Calculated properties

Task: estimate the DFT-r2SCAN result for Nb2PdSi2 (P4/mbm).
Answer: unit-cell parameter a 6.415 Å and unit-cell edge length c 3.679 Å

Q: What does DFT-r2SCAN give for cesium lutetium bromide (CsLu2Br7) (Cmmm)?
A: The formation energy per atom is -2.17 eV atom⁻¹.

Task: estimate the r2SCAN+SOC result for calcium nickel zinc phosphide (Ca2Ni4ZnP3) (C222).
Answer: N(E) within ~0.4 eV of E_F 0.513 states/eV per atom

Q: What does DFT-PBEsol give for MnPd3Pt2 (C2) (remark: not the ground state)?
A: The bulk modulus B_0 is 214 GPa.

Q: What does DD-RSH-CAM give for a Sb_Bi center in strontium bismuth sulfide (SrBi2S4) (R-3m) (substituted fraction x = 1/8)?
A: The calculated largest energy gap near the Fermi level is 1.812 eV and the calculated energy gap between occupied and unoccupied states is 1.812 eV.

Task: estimate the HISS result for a neutral V_C center in AsAuC2Mn4 (P-6m2) (32 atoms per supercell).
Answer: N(E) within ~0.4 eV of E_F 0.343 states/eV per atom, spin polarization around the Fermi energy -14.74 %, net spin magnetization integrated over the cell 53.48 μ_B and max. atomic spin moment m_s 3.701 μ_B

Q: What does PET-OMat-S (machine-learned potential) give for GeN2Sr (I-42d)?
A: The mean atomic volume is 14.8 Å^3/atom.

Task: estimate the DD-r2SCANH result for a Hg_Na center in ordered Cs0.5K0.5NaTe (C2/m) (substituted fraction x = 1/8) (remark: doubtful).
Answer: net spin magnetization integrated over the cell 0.500 μ_B and max. atomic spin moment m_s 0.109 μ_B

Q: What does DFT-r2SCAN give for zirconium tantalum molybdenum germanide (ZrTa2MoGe2) (Fmm2)?
A: The mean atomic volume is 17.1 Å^3/atom.

Task: estimate the optPBE-vdW result for an Ag_Ga center in cubic GaSb (Ag doping level: 12.5%) (remark: doubtful).
Answer: net spin magnetization integrated over the cell 0.270 μ_B and max. atomic spin moment m_s 0.025 μ_B

Q: What does DFT-r2SCAN give for Al4InN2P3 (R3m)?
A: The formation energy per atom is -0.62 eV atom⁻¹.

Task: estimate the TM result for a neutral K vacancy (9-fold site) in KAs (P212121) (32-atom cell, K-rich) (remark: doubtful: it includes the strain energy of another functional's geometry).
Answer: E_f 1.77 eV

Task: estimate the r2SCAN-L result for a Mo_Ge center (6-fold site) in Ge3N4 (I41/amd) (substituted fraction x = 1/12).
Answer: net spin magnetization integrated over the cell 2 μ_B and max. atomic spin moment m_s 1.618 μ_B

Q: What does DFT-HSE06 give for CaB2GeO6 (R-3)?
A: The calculated largest energy gap near the Fermi level is 6.716 eV and the calculated energy gap between occupied and unoccupied states is 6.716 eV.

Task: estimate the GFN1-xTB (tight binding) result for zirconium titanium vanadium nitride (ZrTiVN4) (Cmc21) (remark: doubtful: it relaxed to a cell whose proportions differ from the given one's by over 8%).
Answer: mean atomic volume 8.7 Å^3/atom

Q: What does DFT-HSE06 give for Br2Cl4KRbZr (I-4)?
A: The ρ is 2.914 g/cm^3, the mean nearest-neighbour (NN) spacing is 2.704 Å, the unit-cell parameter a is 7.369 Å, the unit-cell edge length c is 10.86 Å, the mean separation ⟨d⟩ between rubidium and its 12 closest neighbors is 3.762 Å and the mean separation ⟨d⟩ between potassium and its 12 closest neighbors is 3.756 Å.